Simulation summary

* intermetallic Co3Ir4 (I4/mmm, #139): r2SCAN (remark: doubtful: it includes the strain energy of another functional's geometry) ΔH_f 0.1 eV per atom